Calculated properties

r²SCAN gives PdCoSi₄ (R3̄m) a calculated band gap of 0.00 eV. GGA-PBEsol gives Pb₂SeTe(101) surface (I4₁/amd) (11.2 Å thin film) an ionization potential of 4.50 eV.